Al at the (20-21)[1-210] symmetric tilt grain boundary in hcp Ru, substituting for Ru 1.3 Å from the boundary plane, one solute atom per 0.72 nm²
functional: r2SCAN
remark: this method missed its lab check
segregation energy relative to a substitutional site in bulk Ru (negative = favorable segregation): -0.32 eV